{"formula": "rutile TiO2", "sg": "P42/mnm", "xc": "r2SCAN+rVV10", "elastic stiffness constant C33 [GPa]": 522, "elastic stiffness constant C44 [GPa]": 129, "elastic stiffness constant C66 [GPa]": 242, "lab value": "C33 479 GPa (rutile, single crystal), C44 124 GPa (rutile, 298 K), C66 193 GPa (rutile, single crystal)"}
{"formula": "CrF3", "sg": "R-3c", "xc": "MS2", "mean atomic volume [Å³ per atom]": 11.9}